Computed values

an isolated pair of neutral Ne and Br atoms, lowest electronic state found, relative to the separate atoms | scalar-relativistic ωB97M-V (remark: not checked against measurements) | E_int at R = 1 Å: 56.48 eV | E_int at R = 1.1 Å: 36.59 eV | E_int at R = 1.2 Å: 24.60 eV | E_int at R = 1.3 Å: 17.04 eV | E_int at R = 1.4 Å: 11.98 eV | E_int at R = 1.5 Å: 8.437 eV
isolated neutral Ca–Au atom pair, lowest state found, referenced to the free atoms | scalar-relativistic CCSD(T) (remark: not checked against measurements) | E_int at R = 1.8 Å: 4.319 eV | E_int at R = 2 Å: 0.651 eV | E_int at R = 2.2 Å: -1.145 eV